| Crystal | Case | Theory | Remark | Result |
|---|---|---|---|---|
| amorphous Ga-Zn-O with Ga:Zn = 5:1 | O atom (neighbours Ga at 1.84 Å (which has 4 O), Ga at 1.85 Å (4 O), Ga at 1.92 Å (5 O); 2.44 Å from the defect) at interstitial H (charge 0; as unbonded H; nearest metals Zn at 2.4 Å, Ga at 2.6 Å, Ga at 2.7 Å, Ga at 2.7 Å and Ga at 2.8 Å) | r²SCAN | a learned potential made the glass; this form is never the stable one in HSE06 | net s spin on the atom (in its PAW sphere) 0.004 electrons; net p spin on the atom (in its PAW sphere) 0.029 electrons |
| low-density amorphous InGaZnO4 (5.24 g/cm³) | H atom (neighbours Zn at 1.64 Å (which has 2 O), Zn at 1.71 Å (3 O); nearest O at 2.79 and 3.03 Å) at an O vacancy holding one H (charge 0; as H on metal; the missing O was bonded to 2 Ga and 1 Zn; nearest metals Zn at 1.6 Å, Ga at 1.9 Å, Ga at 2.7 Å, Zn at 2.8 Å and Zn at 3.6 Å) | HSE06 on r2SCAN geometries | a learned potential made the glass; this form is never the stable one in HSE06 | net s spin on the atom (in its PAW sphere) 0.018 electrons |
| amorphous Ga-Zn oxide (Ga:Zn = 2:1) | Ga atom (neighbours O at 1.92, 1.92, 1.94 and 2.04 Å; H at 1.67 Å; nearest metal Ga at 2.72 Å; 1.67 Å from the defect) at an O vacancy holding one H (charge 0; as H on metal; the missing O was bonded to 2 Ga and 2 Zn; nearest metals Ga at 1.8 Å, Ga at 2.0 Å, Zn at 2.1 Å, Zn at 2.7 Å and Zn at 2.8 Å) | r²SCAN | a learned potential made the glass; this form is never the stable one in HSE06 | net s spin on the atom (in its PAW sphere) -0.005 electrons; net p spin on the atom (in its PAW sphere) 0.007 electrons; net d spin on the atom (in its PAW sphere) 0.012 electrons |